First-principles data

bixbyite diindium trioxide, interstitial nitrogen atom (N_{i}), charge +1, spin 1, about C1 symmetry, nucleus: In with 5 O at 2.08 to 2.20 Å and 1 N at 2.25 Å, 2.25 Å from the atom with the most spin; DD-PBE0 on HSE06 geometries (remark: the isotropic part lacks core polarization); isotropic ¹¹⁵In hyperfine coupling a 19.5 MHz; axial ¹¹⁵In hyperfine coupling b (A∥ = a + 2b) 10.8 MHz
indium gallium zinc oxide in P2/m, no. 10, osmium substitutional on gallium (Os_{Ga}), Ga and Zn ordered in rows, charge +2, spin 1/2, about Cs symmetry, nucleus: In with 6 O at 2.15 to 2.28 Å, 3.72 Å from the atom with the most spin; HSE06 (remark: the isotropic part lacks core polarization); isotropic ¹¹⁵In hyperfine coupling a -5.80 MHz; axial ¹¹⁵In hyperfine coupling b (A∥ = a + 2b) -0.11 MHz